Calculated properties

## gas-phase reaction SbH2(OSiMe3) → SbH2 + OSiMe3
a collision-limit estimate on r2SCAN-D4//PBE0-D3(BJ) results
remark: not checked against measurements
log10 of an upper bound on the high-pressure rate constant in s⁻¹ (200 °C): -16.2
log10 of an upper bound on the high-pressure rate constant in s⁻¹ (300 °C): -10.2
log10 of an upper bound on the high-pressure rate constant in s⁻¹ (400 °C): -5.9

## α-cristobalite SiO2(101) with 4.9 single silanols per nm², N atom (in C6H19HfInN3O2; bonded to 2 C and Hf; one of 2 alike) of the adsorbed product of the step In-O-H* + Hf(NMe2)4 → In-O-Hf(NMe2)3* + HNMe2 (earlier: InMe3 binds at O-H and loses Me as CH4, then H2O replaces the grafted group's Me with OH, releasing CH4 (twice)), coverage 0.61 per nm²
r2SCAN+rVV10 results
remark: the product may have lower forms
bond length N-C: 1.45 Å
bond length N-Hf: 2.00 Å
height above the adsorbate-free surface's top heavy atom: 2.2 Å

## the gas-phase dissociation MnCl(CO)4 → MnCl(CO)3 + CO
PBE0-D3(BJ)//ωB97X-D3(BJ) results
remark: not checked against measurements
bond dissociation energy at 0 K: 1.05 eV

## (21-32) twin in hcp Os
RPBE results
remark: not checked against measurements
work of separation: 4.89 J/m²

## L10 CdPd, Fuchs–Sondheimer p = 0, no grain-boundary scattering, averaged over orientations
r2SCAN + a Boltzmann size-effect model results
remark: not checked against measurements; its bulk resistivity comes from a calculation that missed its lab check
square-wire resistivity at 295 K (5 nm wide): 28.4 μΩ cm
square-wire resistivity at 295 K (10 nm wide): 16.1 μΩ cm
square-wire resistivity at 295 K (20 nm wide): 9.85 μΩ cm
square-wire resistivity at 295 K (50 nm wide): 6.00 μΩ cm

## an interstitial H2 molecule in amorphous In-Ga-Zn oxide (In:Ga:Zn = 4:1:1), mean over sites beside voids
HSE06 + transition-state theory with r2SCAN prefactors results
remark: a learned potential made the glass; not checked against measurements
log10 of the lowest-barrier hop's rate per second (charge 0, from H2 to one H on metal and a hydroxyl, at 100 °C): 6.2
log10 of the lowest-barrier hop's rate per second (charge 0, from H2 to one H on metal and a hydroxyl, at 250 °C): 7.9
log10 of the lowest-barrier hop's rate per second (charge 0, from H2 to one H on metal and a hydroxyl, at 400 °C): 8.8

## gas-phase electron-impact dissociative ionization e + GeF2(NH2) → GeF2⁺ + NH2 + 2e
B2GP-PLYP-D3(BJ)//ωB97X-D3(BJ) results
remark: not checked against measurements
thermochemical threshold energy at 0 K: 12.86 eV

## bare Mo(110), ordered monolayer of the alkyne C14H26 (R-C≡CH → RCC* + ½ H2, R = dodecyl), 4.77 molecules per nm², 1 per cell
optB88-vdW on rev-vdW-DF2 geometries results
remark: not checked against measurements
reaction energy per molecule (from the uncoated surface and the gas, negative if favourable): -4.53 eV